Simulation summary

Calculations on the reaction O-H* + RuCpEt(CO)2 → O-Ru(C5H5)(CO)2* + C2H6 (RuCpEt(CO)2 = dicarbonyl(cyclopentadienyl)(ethyl)ruthenium) at a full inhibitor layer of bis(dimethylamino)dimethylsilane (bound by SiMe2(NMe2)2 + H* → SiC4H12N* + C2H7N; 2.1 per nm²), less one molecule per cell, on a-SiO2 (4.1 OH/nm²) (1.45 nm² periodic slab model) with r²SCAN+rVV10 (remark: one patch of a glass that a learned potential made; the reference layer relaxed to a lower form; the slab has a lower form) yield a H–C distance between the reacting atoms in the transition state of 1.32 Å, a Ru–O distance between the reacting atoms in the transition state of 2.97 Å, an O–H distance between the reacting atoms in the transition state of 1.40 Å and a Ru–C distance between the reacting atoms in the transition state of 2.42 Å. Calculations on the reaction O-H* + Hf(NMe2)4 → O-Hf(NMe2)3* + HNMe2 (Hf(NMe2)4 = tetrakis(dimethylamido)hafnium) at a full inhibitor layer of benzoic acid (bound by PhCOOH + OH* → C7H5O2* + H2O; 5.0 per nm²), less one molecule per cell, on amorphous HfO2 with 6.7 OH per nm² (1.19 nm² cell) with optB88-vdW//r²SCAN+rVV10 (remark: not checked against measurements; a surface atom is drawn up, over an unknown barrier; includes a rearrangement of the surface; one patch of a glass that a learned potential made; other bonds change too; the inhibitors move aside, over an unknown barrier) yield an E(separated products) − E(separated reactants) of 0.40 eV. With transition-state theory on rev-vdW-DF2//r²SCAN+rVV10, we obtain for the reaction O-H* + WCl5 → O-WCl4* + HCl at a full inhibitor layer of acetylacetone (enol) (bound by Hacac + OH* → C5H7O2* + H2O; 3.6 per nm²), less one molecule per cell, on amorphous Al2O3 with 7.2 OH per nm² (1.11 nm² cell, gas at 10 Pa) (remark: not checked against measurements; a product has no bond to the surface, and might desorb; a surface atom is drawn up, over an unknown barrier; from a constrained structure, not a true saddle; one patch of a glass that a learned potential made; the slab has a lower form; the top may be a constrained point on the way into the layer; with estimated vibrations) a log10(net TOF / s⁻¹) at 250 °C, without competing reactions of 2.5, a log10(net TOF / s⁻¹) at 400 °C, without competing reactions of 1.7 and a log10(net TOF / s⁻¹) at 550 °C, without competing reactions of 1.3. Calculations on the reaction C4H3S* + H2 → thiophene + H* at a full inhibitor layer of thiophene (bound by thiophene → C4H3S* + ½ H2; 4.7 per nm²) on clean Cu(111) (A = 1.48 nm², P = 10 Pa) with transition-state theory on rev-vdW-DF2//r²SCAN+rVV10 (remark: r2SCAN+rVV10 missed its lab check on layers' densities and losses; the loss may only thin the layer) yield a log10(net TOF / s⁻¹) at 150 °C, without competing reactions of -10.0, a log10(net TOF / s⁻¹) at 250 °C, without competing reactions of -7.6, a log10(net TOF / s⁻¹) at 350 °C, without competing reactions of -6.0 and a log10(net TOF / s⁻¹) at 450 °C, without competing reactions of -4.8. Calculations on the reaction [C2H3O2]* + Mo(CO)6 → [C2H3O2]Mo(CO)5* + CO at a full inhibitor layer of acetic acid (bound by AcOH → C2H3O2* + ½ H2; 5.6 per nm²), less one molecule per cell, on clean (100)-oriented TiN surface (A = 1.78 nm², P = 10 Pa) with transition-state theory on rev-vdW-DF2//r²SCAN+rVV10 (remark: not checked against measurements; an upper limit; assumes that the by-product leaves freely; other bonds change too; the final products' energy is unknown; with estimated vibrations) yield a log10(net TOF / s⁻¹) at 150 °C, without competing reactions of -12.1, a log10(net TOF / s⁻¹) at 250 °C, without competing reactions of -10.3 and a log10(net TOF / s⁻¹) at 350 °C, without competing reactions of -9.1. With transition-state theory on optB88-vdW//r²SCAN+rVV10, we obtain for HfCl4 adsorbed on a full inhibitor layer of aniline (bound by aniline → C6H6N* + ½ H2; 3.5 per nm²) on W(110) with a (2×1) array of threefold-coordinated O adatoms at a coverage of 0.5 ML (A = 1.70 nm², P = 10 Pa) (remark: not checked against measurements; with estimated vibrations) a log10 of the equilibrium fractional coverage by the intact molecule at 250 °C, ignoring reactions of -8.7. With transition-state theory on r²SCAN+rVV10, we obtain for MoCl5 adsorbed on a full inhibitor layer of phenylphosphonic acid (bound by PhPO3H2 → PC6H6O3* + ½ H2; 2.0 per nm²), less one molecule per cell, on clean Mo(110) (1.54 nm² periodic slab model) (remark: not checked against measurements; with estimated vibrations) an activation energy for molecular desorption from the Arrhenius equation at 400 °C of 7.12 eV, a log10 of the desorption prefactor of the molecularly adsorbed species in s⁻¹ at 400 °C of 18.1, a log10 k_des (k_des in s⁻¹) for desorption of the intact molecule at 250 °C of -50.5, a log10 k_des (k_des in s⁻¹) for desorption of the intact molecule at 400 °C of -35.2 and a log10 k_des (k_des in s⁻¹) for desorption of the intact molecule at 550 °C of -25.5. With RPBE//r²SCAN+rVV10, we obtain for the reaction Cu(hfac)2 → C10HCuF12O4* + H* (by C-H scission; Cu(hfac)2 = bis(hexafluoroacetylacetonato)copper) on bare Ru(0001) (1.57 nm² cell) (remark: r2SCAN+rVV10 missed its lab check on barriers; crowded by its periodic images; the adsorbed molecule has a nearly broken bond) an ETS − EIS, with the adsorbed state as initial state (IS) of 1.26 eV.